First-principles data

| compound | space group | theory | ΔE<sub>mix</sub> vs. Cm Hg<sub>7</sub>S<sub>2</sub>Te<sub>5</sub> and Cm Hg<sub>7</sub>Se<sub>2</sub>Te<sub>5</sub> [meV atom⁻¹] |
|---|---|---|---|
| Hg7SSeTe5 | Cm | LDA | 0.063 |